{"formula": "gas-phase addition reaction between MoO₂(acac)2 and SiH₄ that gives Mo(SiH₃O)(acac)2(OH)", "case": "acac: acetylacetonate", "xc": "ωB97X-D3(BJ)", "Mo Hirshfeld charge (first reactant) [e]": 0.93, "length of the reacting H–Si bond in the second reactant [Å]": 1.48, "H–Si Mayer bond order in the second reactant (reacting bond)": 0.96}